{"compound": "sodium palladium antimonide (Na2PdSb2)", "space_group": "#63", "method": "r2SCAN+rVV10", "formation energy [eV/atom]": -0.5}
{"compound": "iron chromium oxide (Fe3Cr7O16)", "space_group": "#1", "method": "r2SCAN+U", "formation energy [eV/atom]": -2.1}